Simulation summary

According to DFT (PBEsol), ordered In0.5Al0.5P0.25Sb0.75 [P3m1] has a volumetric mass density of 4.783 g/cm³, a ⟨d_NN⟩ of 2.602 angstrom, a lattice parameter along the a axis of 4.359 angstrom, a cell length c of 14.34 angstrom and an Al-site bond length averaged over the 4 nearest neighbours of 2.634 angstrom.

According to PET-OMAD-S (machine-learned potential), SrAl2HfO6 [P4/mmm] has a mean atomic volume of 9.9 Å^3/atom.

According to rigid-ion Morse (force field), ordered Mg0.6Zn0.4O [R-3m] (ε_[1-100] = -2%, uniaxial) has a mean atomic volume of 9.2 Å^3/atom.

According to MEAM (force field), TiNi4Al [F-43m] (-2.4% biaxial strain in the (001) plane, other dimensions held) has an E(ε) − E(0) of 18.36 meV atom⁻¹ and a direction-averaged in-plane stress σ_ip (positive for tension) of -10.61 GPa.

At the PBE0 level, Li2Nb4O11 [C2/m] shows a calculated energy gap of 4.98 eV.

According to PBE+D3(BJ), InSbNP [P3m1] (+2% biaxial strain in the (0001) plane) has a lattice parameter along the a axis of 3.696 angstrom, a cell length c of 7.825 angstrom, a volumetric mass density of 5.052 g/cm³, a ⟨d_NN⟩ of 2.366 angstrom, a minimum first-shell coordination distance d_min of P of 2.582 angstrom and a first-shell P bond distance (max.) of 2.582 angstrom.

At the DFT (PBE) level, Ni2Au2CdGe [P-6m2] (cell parameters taken from Ni2Cu2CdGe) shows a ⟨d_NN⟩ of 2.497 angstrom and an Au-site bond length averaged over the 14 nearest neighbours of 2.752 angstrom.

According to DFT (PBE), CuAlSn [I4mm] has a calculated energy gap of 0.00 eV.

At the DFT (PBE) level, ordered Ge0.25Si0.75O2 [Cmmm] (biaxially strained by +0.8% in the (001) plane) shows a calculated lowest direct band-gap energy E_dir of 3.808 eV.

At the DFT (PBE) level, NbMnC [Pnc2] (ε_[001] = +3.6%, uniaxial) shows a DOS near E_F (about ±0.4 eV) of 0.629 states/eV per atom, a spin polarisation in the vicinity of the Fermi level of 16.79 % and a maximum spin magnetic moment on a single atom of 1.888 μ_B.

At the DFT (PBEsol) level, Ba2ZrPbO6 [I4/m] (remark: doubtful: the cell is unstable against strain in DFT) shows a B_0 of 141 GPa.

According to DFT-LDA, CuAlO2 [P4mm] (remark: doubtful: it includes the strain energy of another functional's geometry) has a ΔE_f of -1.61 eV atom⁻¹.